| Formula | Space group | Method | Result |
|---|---|---|---|
| Sc2NiCu | P4/mmm | DFT (r2SCAN) | interband ε2 (3 eV) 8.4; interband ε2 (5 eV) 7.5 |
| Sr3BO5 | I4/mcm | DFT (r2SCAN) | interband ε2 (0.5 eV) 8.3; interband ε2 (0.75 eV) 2.3; interband ε2 (1 eV) 2.4; interband ε2 (1.25 eV) 1.4; interband ε2 (1.5 eV) 0.80; interband ε2 (2 eV) 0.48 |
| GaNi2La2 | C2/c | DFT (r2SCAN) | interband ε2 (0.5 eV) 73; interband ε2 (0.75 eV) 48; interband ε2 (1 eV) 45; interband ε2 (1.25 eV) 35; interband ε2 (1.5 eV) 31; interband ε2 (2 eV) 22 |
| AlAu3Pd | C2/m | DFT (r2SCAN) | interband ε2 (3 eV) 8.6; interband ε2 (5 eV) 5.2 |
| CrTaP | P4/nmm | DFT (r2SCAN) | interband ε2 (3 eV) 20; interband ε2 (5 eV) 7.5 |
| ThLa2K3S6 | C2/m | r2SCAN+rVV10 | interband ε2 (3 eV) 0.11; interband ε2 (5 eV) 5.8 |
| ordered Hf0.5Zr0.5Pt3 | P4/mmm | DFT (r2SCAN) | interband ε2 (3 eV) 31; interband ε2 (5 eV) 10 |
| In3AgPd2Mg3 | P-62m | DFT (r2SCAN) | interband ε2 (3 eV) 12; interband ε2 (5 eV) 3.6 |